{"formula": "ZrMo2Se2Te4", "sg": "P3m1, No. 156", "xc": "PET-OMAD-S (machine-learned potential)", "remark": "doubtful: it includes the strain energy of another functional's geometry", "formation enthalpy [eV/atom]": -0.6}
{"formula": "Ga3Al2P4As", "sg": "R3m", "xc": "SOGGA11", "electron effective mass [mₑ]": 0.30}
{"formula": "Sc3RuCoAl3Ga", "sg": "Pm, No. 6", "case": "Pm order with 67% unlike pairs", "xc": "DFT (r2SCAN)", "mean atomic volume [Å³ per atom]": 17}
{"formula": "BaTiSe3", "sg": "P63/mmc", "case": "+2% uniaxial strain along [0001], other dimensions held", "xc": "DFT-PBEsol", "E(ε) − E(0) [meV per atom]": 2.805, "applied uniaxial stress (σ > 0 for tension) [GPa]": 1.912}